DFT results

CaCu2Zn4 in I4/mmm by r2SCAN => modulus of rigidity 43.3 GPa, tensile modulus 112 GPa, Poisson coefficient 0.29, density 6.69 g/cm³, bulk modulus B 88.2 GPa, universal anisotropic index 0.36
C12H13NOS in #4 by r2SCAN+rVV10 => modulus of rigidity 5.1 GPa, tensile modulus 13.2 GPa, Poisson coefficient 0.29, density 1.39 g/cm³, bulk modulus B 9.9 GPa, universal anisotropic index 1.2
Al3RhRu2 in #65 by r2SCAN => modulus of rigidity 122 GPa, tensile modulus 309 GPa, Poisson coefficient 0.27, density 8.08 g/cm³, bulk modulus B 219 GPa, universal anisotropic index 0.03
V8N in #136 by r2SCAN => modulus of rigidity 65.1 GPa, tensile modulus 177 GPa, Poisson coefficient 0.36, density 6.28 g/cm³, bulk modulus B 214 GPa, universal anisotropic index 0.30
Ga4AuTi5 in #123 by r2SCAN => modulus of rigidity 74.5 GPa, tensile modulus 188 GPa, Poisson coefficient 0.26, density 7.56 g/cm³, bulk modulus B 130 GPa, universal anisotropic index 0.61
Ga5Ir4Co in #123 by r2SCAN => modulus of rigidity 83.4 GPa, tensile modulus 223 GPa, Poisson coefficient 0.34, density 14.5 g/cm³, bulk modulus B 230 GPa, universal anisotropic index 0.10
ScLaSe3 in #62 by r2SCAN+rVV10 => modulus of rigidity 37.5 GPa, tensile modulus 95.7 GPa, Poisson coefficient 0.28, density 5.74 g/cm³, bulk modulus B 70.1 GPa, universal anisotropic index 0.51
ZnRhSr2N in #123 by r2SCAN => modulus of rigidity 36.5 GPa, tensile modulus 92.8 GPa, Poisson coefficient 0.27, density 5.39 g/cm³, bulk modulus B 60.7 GPa, universal anisotropic index 2.2
Ni2SbO3 in #2 by r2SCAN+U => modulus of rigidity 43.9 GPa, tensile modulus 114 GPa, Poisson coefficient 0.30, density 5.77 g/cm³, bulk modulus B 80.5 GPa, universal anisotropic index 1.6
Al10Rh2La in #63 by r2SCAN => modulus of rigidity 76.1 GPa, tensile modulus 188 GPa, Poisson coefficient 0.23, density 4.76 g/cm³, bulk modulus B 117 GPa, universal anisotropic index 0.03
Co5CuTe8 in #216 by r2SCAN => modulus of rigidity 35.9 GPa, tensile modulus 92.4 GPa, Poisson coefficient 0.29, density 7.47 g/cm³, bulk modulus B 73.0 GPa, universal anisotropic index 0.00
Ni2Mn3FeP6O24 in #1 by r2SCAN+U => modulus of rigidity 41.8 GPa, tensile modulus 115 GPa, Poisson coefficient 0.37, density 3.61 g/cm³, bulk modulus B 149 GPa, universal anisotropic index 4.3